crystal & symmetry & system & theory & remark & result & lab value \\
\hline
Mg$_3$BN$_3$ & P4/mmm & zinc at the boron position, sublattice concentration 1/8 & r2SCAN+rVV10 & - & ΔE$_{sub}$ 2.9 eV & - \\
Nb$_3$W$_2$Mo & P4/mmm & - & N12 & - & near-Fermi-level density of states (DOS, window half-width ≈ 0.4 eV) 0.734 states/eV per atom & - \\
ScVAsPO$_8$ & Cm & - & DFT (PBEsol) & - & magnetization M 0.2 μB/atom & - \\
Hf2Mo3Ge4 & P21/c & (010) surface, 10.2 Å film & r2SCAN meta-GGA & - & surface energy σ 1.8 J/m^2 & - \\
Mn$_5$Ir & P-62m & - & MS-B86bl & - & near-Fermi-level density of states (DOS, window half-width ≈ 0.4 eV) 1.190 states/eV per atom & - \\
BeAcGeH & P3m1 & neutral germanium vacancy, 36-atom supercell & r2SCAN meta-GGA & - & average outward displacement of the defect's nearest neighbors 0.208 Å; largest displacement of a host atom 0.211 Å & - \\
Sr$_3$Bi$_2$ & R-3c & neutral interstitial xenon atom, 30-atom host supercell, Bi-rich regime & HSE06 hybrid DFT & doubtful: it includes the strain energy of another functional's geometry & E$_f$ 1.5 eV & - \\
CaAu$_3$Zn$_3$ & P6$_3$/m & (0001) face, 10.5-Å-thick slab & r2SCAN meta-GGA & - & calculated band gap 0.0 eV & - \\
Ti$_2$NbSb & P4/mmm & - & DFT (PBEsol) & - & E$_{form}$ -0.4 eV atom⁻¹ & - \\
SrRhGa & P4/nmm & - & HSE06 hybrid DFT & - & calculated band gap 0.0 eV & - \\
InGaZnO$_4$ & R3m & neutral interstitial silver atom, 28-atom supercell & LMBJ & - & calculated largest spacing between adjacent energy levels near the Fermi level 2.218 eV; calculated HOMO-LUMO gap 0.000 eV & undoped InGaZnO4 (R-3m): band gap 3.5 eV (single crystal) \\
Sn3GeSi2 & I-4m2 & - & r2SCAN meta-GGA & - & lattice parameter a 4.285 Å; length of lattice vector c 18.11 Å & - \\